Simulation summary

Formula  Symmetry  System  Theory  Remark  Work function Φ [eV]  measured
Fe₄Ni  -  (100) thin film, around 12 Å thick, {211} surface in the parent cubic setting, substitutional Ru on the outermost Fe sites  PBE+rVV10L  -  4.81  -
hexagonal TaN (101̄0)  P6₃/mmc  5.1 Å slab  r2SCAN meta-GGA  -  4.48  TaN (phase not stated): work function 4.3 eV (film, approximate, gate metal)
orthorhombic TiVSi₄ (010)  Amm2  5.2 Å slab  DFT (PBE)  -  4.50  -
P2-type NaCoO₂ (112̄0)  -  5.9 Å slab  vdW-DF-cx  -  2.95  -
trigonal HfZrSnSe₆  P312  free-standing 2D crystal, 3 layers thick  PBE+D3(BJ)  doubtful  5.69  -
TaRu2Al  P4/mmm  (110) surface, 8.7 Å film  DFT (PBEsol)  -  4.74  -
GeGaSbTe4  R3m  sheet, 1 layer  rev-vdW-DF2  -  5.20  -
rhombohedral Co₂PdNi (112̄0)  R3̄m  5.1 Å slab  DFT (PBEsol)  -  4.68  -